Calculated properties

1. 3C-SiC (F-43m) with Te on 0.926% of the Si sites (4.5×10²⁰ cm⁻³), periodic array of neutral dopants, at the undoped r2SCAN lattice, no spin-orbit coupling: r2SCAN (remark: the same calculation in HSE06 missed its lab check) calculated shift in bandgap energy from the undoped to the doped crystal (host-like band edges) -0.064 eV
2. gaseous HNC, name: hydrogen isocyanide: ωB97M-V//ωB97X-D3(BJ) IE_v 12.28 eV, AIE 12.20 eV
3. otherwise adsorbate-free Si(001)(2×1), band of the Ge-Cl stretch of Cl bonded to Ge (one mode per cell) at the reacting site before the step Cl* + H* → HCl(g) (at the two atoms of one dimer (Ge-Cl and Ge-H)), cell area 2.4 nm²: PBEsol mean bond length ⟨r⟩ of the stretching bonds 2.189 angstrom
4. the reaction Ir(acac)(CO)2(g) + 9/4 N2H4(g) → Ir(s) + 4 CO(g) + 2 H2(g) + 9/4 N2(g) + 3 CH4(g), acac: acetylacetonate: rev-vdW-DF2 (remark: this method missed its lab check, putting depositions too far uphill) reaction energy without zero-point or thermal corrections 0.79 eV, free energy of reaction, ΔGr, at 200 °C and a partial pressure of 1 bar for each gas -5.61 eV, free energy of reaction, ΔGr, at 300 °C and a partial pressure of 1 bar for each gas -6.72 eV, free energy of reaction, ΔGr, at 400 °C and a partial pressure of 1 bar for each gas -7.83 eV
5. non-crystalline HfO₂ carrying 6.7 OH per nm² of surface, surface Hf atom (bonded to 6 O, and to F of the adsorbate; 3.1 Å below the adsorbate-free surface's top heavy atom) beside intact adsorbed XeF2, surface coverage 0.84 nm⁻²: r2SCAN on r2SCAN+rVV10 geometries (remark: one small patch, and a learned potential made the glass; at best metastable, as a reacted form is lower) ground-state q_Bader(Hf) 2.66 e, Bader charge of Hf with the core hole (hole charge included) 2.81 e
6. the reaction B2* → 2 B* on Si-terminated CoSi2(111): harmonic transition-state theory on rev-vdW-DF2 (remark: this method missed its lab check on barriers; the saddle has no imaginary mode on a rigid slab; the barrier may be too low, as DFT didn't follow the whole path) log₁₀ of the forward rate constant kf (s⁻¹) at 200 °C -4.0, log₁₀ of the forward rate constant kf (s⁻¹) at 300 °C -1.1, log₁₀ of the forward rate constant kf (s⁻¹) at 400 °C 1.1, log10 of the reverse rate constant in s⁻¹ at 300 °C, per site at unit coverages 5.4
7. clean (100) surface of TiN, reaction [C2H5O]* + Ru(dmbd)(CO)3 → [C2H5O]Ru(dmbd)(CO)2* + CO (Ru(dmbd)(CO)3 = tricarbonyl(2,3-dimethylbutadiene)ruthenium) at a full inhibitor layer of ethanol (bound by EtOH → C2H5O* + ½ H2; 6.7 per nm²), less one molecule per cell,, 1.78 nm² supercell: r2SCAN+rVV10 (remark: an unconfirmed saddle) Bader charge of the reacting O atom at the transition state -1.13 e, Bader charge of the reacting Ru atom at the transition state 0.74 e, Bader charge of the reacting C atom at the transition state 1.08 e
8. non-crystalline Al₂O₃ with 7.2 surface OH groups per square nanometer, reaction [C6H5N]H* + Hf(NMe2)4 → [C6H5N]Hf(NMe2)3* + HNMe2 (Hf(NMe2)4 = tetrakis(dimethylamido)hafnium) at a full inhibitor layer of aniline (bound by aniline + OH* → C6H6N* + H2O; 4.5 per nm²), 1.11 nm² supercell: HSE06-D3(BJ)//r2SCAN+rVV10 (remark: not checked against measurements; from a constrained structure, not a true saddle; one patch of a glass that a learned potential made; the slab has a lower form) ΔETS (vs. separated reactants) 4.60 eV, activation energy Ea referenced to the adsorbed state 5.35 eV
9. MgRh₆As₄ [P6̄m2], DFT-r2SCAN optimised crystal structure: r2SCAN with spin–orbit coupling + Boltzmann transport with a constant relaxation time (remark: the same calculation in r2SCAN missed its lab check on Hall coefficients for a constant mean free path) ordinary low-field Hall coefficient RH for B ∥ a at 295 K (negative for electrons) 0.569 ×10⁻¹⁰ m³/C, 295 K low-field ordinary Hall coefficient (B along c, electrons negative, holes positive) 5.48 ×10⁻¹⁰ m³/C, ordinary ⟨RH⟩ (295 K, B → 0, orientation average) 2.21 ×10⁻¹⁰ m³/C
10. SiO₂(101) (α-cristobalite, NH₂ coverage 4.9 nm⁻²), reaction NH2* + aniline → NHPh* + NH3, 1.63 nm² supercell: ωB97M-V//r2SCAN+rVV10 (remark: r2SCAN+rVV10 missed its lab check on barriers; the slab has a lower form; the surface is metastable, as it has a lower form) activation energy Ea referenced to the adsorbed state 1.72 eV, ΔETS (vs. separated reactants) 0.97 eV
11. amorphous In-Zn oxide (In:Zn = 1:1), Zn atom (bonded to 4 O at 1.95 to 2.04 Å) (the lower in coupling of 2 such), defect-free, quenched sample 1: HSE06 on r2SCAN geometries (remark: such values missed their lab check; a learned potential made the glass) QCC C_Q for Zn-67 11.1 MHz
12. YPd₅Al₂ [I4/mmm], DFT-r2SCAN optimised crystal structure: r2SCAN + Boltzmann transport with a constant mean free path (remark: not checked against measurements) relative resistivity change in a transverse magnetic field (orbital effect, averaged over three axes, B times mean free path of 100 T nm) 0.85 %, relative resistivity change in a transverse magnetic field (orbital effect, averaged over three axes, B times mean free path of 1000 T nm) 30 %, longitudinal orbital MR (three-axis average, field × mean free path = 100 T nm) 0.32 %, longitudinal orbital MR (three-axis average, field × mean free path = 1000 T nm) 10 %
13. amorphous In-Ga-Zn oxide (In:Ga:Zn = 3:2:1), O atom (neighbours Ga at 1.83 Å (which has 2 O), Ga at 1.87 Å (4 O), Ga at 1.90 Å (5 O); 2.84 Å from the defect) at an O vacancy holding one H (charge 0; as H on metal; the missing O was bonded to 2 In and 1 Ga; nearest metals Ga at 1.9 Å, In at 2.0 Å, In at 2.3 Å, Ga at 3.3 Å and Zn at 3.4 Å): r2SCAN (remark: not checked against measurements; a learned potential made the glass; it may ionize in a larger cell; this form is never the stable one in HSE06) isotropic component of the ¹⁷O hyperfine tensor -60.4 MHz, smallest-magnitude principal value of the ¹⁷O hyperfine tensor -47.2 MHz, intermediate-magnitude ¹⁷O A-tensor principal component -47.8 MHz, principal ¹⁷O HFCC (largest in magnitude) -86.3 MHz
14. substitutional nitrogen impurity (N_O) in amorphous In-Ga-Zn-O of composition In:Ga:Zn = 2:1:3, EF = E_CBM, μ referenced to ½N₂ and ½O₂: r2SCAN (remark: a learned potential made the glass; not checked against measurements, and a related check on crystals missed; a single hole may be bound too weakly) SD of E_form over sites (charge state 0) 0.17 eV
15. amorphous In-Ga-Zn-O (In:Ga:Zn = 2:2:1), In atom (neighbours O at 2.05, 2.11, 2.20, 2.22, 2.31 and 2.31 Å; nearest metal Ga at 2.94 Å), quenched structure 2, no defects: LAK ΔSCF on r2SCAN geometries (remark: not checked against measurements; a learned potential made the glass) In 3d chemical shift in binding energy, referenced to the average of all In sites in the defect-free film -0.42 eV
16. SiCl₄ on AlN(0001) terminated by a 3:1 mix of OH and H₂O on the top Al atoms, not dissociated, surface concentration 1.00E14 cm-2: r2SCAN+rVV10 (remark: not checked against measurements; partly dissociated, with a bond stretched by over 18%; the slab has an unscreened polarization field; the surface is metastable, as it has a lower form; a bond of the surface opens) adsorption energy (negative if bound) -0.69 eV
17. single Sb atom on freestanding 1T-HfS₂ monolayer with two S vacancies at nearest sites on opposite faces, at its adsorption site: r2SCAN+rVV10 Bader charge of Sb -1.04 e, minimum Sb–Hf separation 2.81 angstrom
18. the aqueous cleavage of the Si-C bond of Si(OH)3-C(SiH3)3 (a cluster model of SiC or SiCO) by HF2⁻, 3 further explicit waters, etchant at 1 mol/L, associative path: LC-ωPBE-D3(BJ)/SMD//B3LYP-D4 (remark: this method missed its lab check) ΔG‡(25 °C, largest rise from reactants or any earlier minimum) 102.0 kJ mol⁻¹, base-10 logarithm of the per-bond Eyring rate in s⁻¹ at 25 °C and an etchant concentration of 1 mol L⁻¹ -5.1
19. gaseous W(OMe)2⁻, anion of: dimethoxotungsten: ωB97M-V//ωB97X-D3(BJ) (remark: the ion is at best metastable) ground-state spin multiplicity (2S + 1) 4
20. P on S's site in free-standing monolayer PdS2 (pentagonal): dielectric-dependent range-separated hybrid r2SCAN (remark: such values missed their lab check) transition level ε(+/0) measured from the VBM 0.44 eV, donor ionization energy (+/0) 2.32 eV, vacuum-aligned ε(+1/0) -6.09 eV, acceptor ionization energy (0/-) 1.96 eV, transition level ε(0/-) measured down from the CBM 0.80 eV, vacuum-aligned ε(0/-1) -4.57 eV
21. pristine rhodium (111) substrate, surface Rh atom (bonded to 9 Rh, and to O of the adsorbate; 0.1 Å above the adsorbate-free surface's top heavy atom) beside intact adsorbed SOCl2, surface coverage 1.01 nm⁻²: r2SCAN on r2SCAN+rVV10 geometries (remark: at best metastable, as a reacted form is lower) ground-state q_Bader(Rh) 0.13 e, Bader charge of Rh with the core hole (hole charge included) 0.00 e
22. β-Si3N4(0001) with 6.0 NH2 and 6.0 NH per nm², B atom (bonded to 3 Cl, and to N of the surface) of intact adsorbed BCl3, coverage 0.67 per nm²: r2SCAN ΔSCF on r2SCAN+rVV10 geometries (remark: its lab check passed, but had no case like this) binding energy Eb of the boron 1s level with respect to the vacuum level of the surface without adsorbates (calibrated to one measured line) 196.57 eV
23. O vacancy with 2 added H atoms near the amorphous Al₂O₃/bixbyite In₂O₃(001) interface, d_int = 5.2 Å (in a-Al₂O₃, from interface #1): HISS (remark: one site in one model; one charge is only metastable; the same calculation in HSE06 missed its lab check) ε(+2/0) − E_VBM of bixbyite In₂O₃ 4.30 eV
24. TS2 (B(OH)₂-OB(OH)₂ + HF, B–O cleavage, B₂O₃ cluster model, aq.), 3 further explicit waters, etchant at 1 mol/L, associative path; at this point: H transfer: B3LYP-D4/C-PCM B(central)–O(leaving) bond length 1.551 angstrom, magnitude of the imaginary vibrational frequency 379 cm⁻¹
25. (010)-oriented freestanding β-Ga₂O₃ (C2/m) film 9 cation layers thick, indexed with a = 12.2 Å, b = 3.0 Å, c = 5.8 Å, no adsorbates: r2SCAN+rVV10 (remark: not checked against measurements) ⟨dM–O⟩ for surface μ_2-O 1.78 angstrom, ⟨q_Bader⟩ of surface O_2c -1.23 e, ⟨dM–O⟩ for surface μ_3-O 1.93 angstrom, ⟨q_Bader⟩ of surface O_3c -1.26 e
26. AlH(N(CH₃)₃)* dissociation to Al(N(CH₃)₃)* and H* on the W(110) surface: rev-vdW-DF2 (remark: this method puts whole depositions too far uphill) ΔrE for separately adsorbed species -0.19 eV
27. monoclinic (P21/c) Hf0.5Zr0.5O2 with Ti on 12.5% of the cation sites, clamped to the polar phase's (111) plane at 0% biaxial strain, in its own lowest orientation, one quasi-random Hf14Zr14Ti4O64 cell: LDA (remark: not checked against measurements) average clamped static dielectric constant 27.9, low-frequency clamped dielectric constant normal to the film, long axis at about 55° and twofold axis at about 55° to the normal, normal within its acute angle 25.5, orientationally averaged ε∞ 5.37, smallest principal component of the clamped static dielectric tensor 17.8, intermediate principal static κ at fixed strain 27.7, ε_max^S (static, largest principal value) 38.3
28. monoclinic (P21/c) ZrO2 with Y on 3.12% of the cation sites, Sc on 3.12% of the cation sites and compensating vacancies on 1.56% of the O sites, stress-free, one quasi-random Zr30YScO63 cell: r2SCAN+rVV10 (remark: not checked against measurements) orientationally averaged ε∞ 4.82
29. reaction Ru(chd)(CO)3* + O* → Ru(cyclo[CH2CHCHCHCHCH])(CO)3* + OH* on Ru(0001) precovered with 7.5 O per nm², 1.59 nm² cell, chd: 1,3-cyclohexadiene: rev-vdW-DF2 (remark: this method missed its lab check on clean surfaces' barriers) barrier height from the separately adsorbed reactants 1.57 eV
30. gas-phase reaction Sb(OtBu)3 → Sb(OtBu)2 + OtBu: r2SCAN-D4//PBE0-D3(BJ) (remark: not checked against measurements) BDE at 298 K 303.5 kJ mol⁻¹
31. a-In₂O₃ containing one V_O, simulation cell of 180 atoms, sample ID 6, Fermi level at the conduction band bottom, energies vs. ½O₂: HISS (remark: a learned potential made the glass; not checked against measurements; corrected for the glass's own relaxation) site-minimum formation energy, charge +2 2.26 eV
32. SiH₂(SiH₃)-SiH₃ + H2O (aqueous Si–Si cleavage assisted by H2NCH2CH2NH2, Si cluster model), associative pathway, 3 additional explicit waters, etchant concentration 1 mol/L: r2SCAN-D4/SMD//B3LYP-D4 (remark: this method missed its lab check; the change with temperature is unreliable) base-10 logarithm of the per-bond Eyring rate in s⁻¹ at 80 °C and an etchant concentration of 1 mol L⁻¹ 0.4